We ran r²SCAN on NiAlSn (F-43m) and found that its average Bader charge of Ni is -1.60 e, its average Bader charge of Al is 1.62 e and its average Bader charge of Sn is -0.02 e. When C16H21NO2 (P21) is calculated with r2SCAN+rVV10, the average Bader charge of C is 0.18 e, the average Bader charge of H is 0.03 e, the average Bader charge of O is -1.19 e and the average Bader charge of N is -1.06 e. When Zr3CP (Cmcm) is calculated with r²SCAN, the average Bader charge of Zr is 1.38 e, the average Bader charge of C is -2.21 e and the average Bader charge of P is -1.94 e. We ran r²SCAN on ScMg3Ag (Pnma) and found that its average Bader charge of Sc is 0.99 e, its average Bader charge of Mg is 0.69 e and its average Bader charge of Ag is -3.08 e.